First-principles data

[r2SCAN+rVV10] Nb2PdSe2S4 (40-1) surface in C2/m, no. 12, Se termination above S, Nb, S and Pd: tensile surface stress averaged over directions = 0.4 N/m
[DFT-r2SCAN] bcc tantalum (211) surface, Ta termination above Ta: tensile surface stress averaged over directions = 2.6 N/m